We ran RPBE on rescaled r2SCAN geometries on a free-standing 0.48 nm thick (111) film of Au (Fm-3m) (2 atomic layers) and found that its N(EF) is 0.326 states/(eV atom).

When a random distribution of Al on the Ta sublattice of cubic tantalum carbide (Fm-3m) (5.8 per 100 lattice sites, or 12% of the Ta sites) is calculated with r2SCAN on PBEsol geometries, the N(EF) is 0.26 states/(eV atom).

We ran RPBE on rescaled r2SCAN geometries on a free-standing 1.05 nm thick (110) film of RuAl (Pm-3m) (5 atomic layers, with 7.9 F atoms/nm² adsorbed in an ordered layer on the top face) (remark: functionals differ widely on its moments) and found that its DOS at EF per conductor atom is 1.09 states/(eV atom).

We ran r2SCAN on PBEsol geometries on randomly placed interstitial O atoms in PtSi (Pnma) (3.0 per 100 lattice sites) (remark: the perfect host distorts too; many defects may have changed form on relaxing) and found that its N(EF) is 0.21 states/(eV atom).

We ran PBEsol on rescaled r2SCAN geometries on a freestanding 2.32-nm-thick (100)-oriented thin film of cubic copper (Fm-3m) (13 atomic layers) and found that its N(EF) is 0.291 states/(eV atom).

When O atoms randomly occupying interstitial sites in tetragonal copper dialuminide (I4/mcm) (6.2 per 100 lattice sites) is calculated with r2SCAN on PBEsol geometries, the N(EF) is 0.27 states/(eV atom).

When a random distribution of Si on the Ti sublattice of hexagonal titanium (P6₃/mmc) (12.0 per 100 lattice sites) is calculated with LDA on PBEsol geometries, the N(EF) is 1.1 states/(eV atom).

We ran RPBE on rescaled r2SCAN geometries on a freestanding 0.72-nm-thick (100)-oriented thin film of cubic nickel monoaluminide (Pm-3m) (5 atomic layers, both faces Al-terminated, with 6.1 H atoms/nm² adsorbed in an ordered layer on the top face) and found that its DOS at EF per conductor atom is 0.457 states/(eV atom).